First-principles data

formula	symmetry	system	method	remark	result
niobium boride (Nb₅B₆)	Cmmm	top surface (100), transport along [001], monocrystalline, completely diffuse boundary scattering, cell chosen with a < b	r2SCAN + a Boltzmann size-effect model	not checked against measurements; its bulk resistivity comes from a calculation that missed its lab check	resistivity of a 5 nm wide square wire at 295 K 43.4 uOhm cm; resistivity of a 10 nm wide square wire at 295 K 28.5 uOhm cm; resistivity of a 20 nm wide square wire at 295 K 20.8 uOhm cm
Lu2Ni2Al	Immm	averaged over orientations, single crystal with fully diffuse surfaces	r2SCAN + a Boltzmann size-effect model	not checked against measurements; its bulk resistivity comes from a calculation that missed its lab check	resistivity of a 5 nm wide square wire at 295 K 61.6 uOhm cm; resistivity of a 10 nm wide square wire at 295 K 43.2 uOhm cm; resistivity of a 20 nm wide square wire at 295 K 34.0 uOhm cm; resistivity of a 50 nm wide square wire at 295 K 28.7 uOhm cm